Within r2SCAN, an O atom (bonded to 1 In, 1 Ga and 1 Zn; 3.19 Å from the defect) at interstitial H (charge -1; as H on metal; nearest metals In at 1.8 Å, In at 2.0 Å, Ga at 3.0 Å, Ga at 3.0 Å and In at 3.1 Å) in InGaZnO4 with an amorphous structure (remark: such values missed their lab check; a learned potential made the glass; usually not the lowest form at this charge; includes a lasting rearrangement of the glass) is found to have a ¹⁷O QCC (C_Q) of 3.94 MHz and a η_Q of 0.65.